diamond-cubic Ge in Fd-3m, Co on Ge's site, at the measured lattice, charge 0, spin 1/2, about C3v symmetry, nucleus: Ge with 1 Co at 2.35 Å and 3 Ge at 2.45 Å, 2.35 Å from the atom with the most spin by PBEsol on HSE06 geometries (remark: another electronic state than HSE06's; may be spin-contaminated; the isotropic part lacks core polarization) => ⁷³Ge Fermi contact hyperfine interaction -51.9 MHz, uniaxial part (A∥ − A_iso)/2 of the Ge-73 hyperfine tensor -2.09 MHz
rutile GeO2, arsenic-for-germanium substitution (AsGe), charge 0, spin 1/2, about D2h symmetry, nucleus: Ge with 6 O at 1.87 to 1.92 Å, 2.9 Å from the atom with the most spin, mean of 2 alike by DD-PBE0 on HSE06 geometries (remark: this charge is never the stable one; the isotropic part lacks core polarization) => ⁷³Ge Fermi contact hyperfine interaction -18.7 MHz, uniaxial part (A∥ − A_iso)/2 of the Ge-73 hyperfine tensor 0.03 MHz